DFT results

crystal  case  functional  remark  kinetic energy of the projectile (at 12.9 fs) [eV]  kinetic energy of the projectile (at 13.2 fs) [eV]  kinetic energy of the projectile (at 18 fs) [eV]  kinetic energy of the projectile (at 24.4 fs) [eV]  kinetic energy of the projectile (at 31.1 fs) [eV]  kinetic energy of the projectile (at 35.6 fs) [eV]
H-Si(100)(2×1) with one Si-H bond on each dimer atom  one impact of a neutral 5 eV H atom, incident at 0° to the surface normal, trajectory 1.92 Å and 0.14 Å from two Si atoms at 1.2 Å and 2.5 Å below the top respectively, 0 K slab, depth zero at the host's highest atom and increasing inward  r2SCAN molecular dynamics  one trajectory, not a mean  0.34  0.19  4.84  4.10  4.15  4.10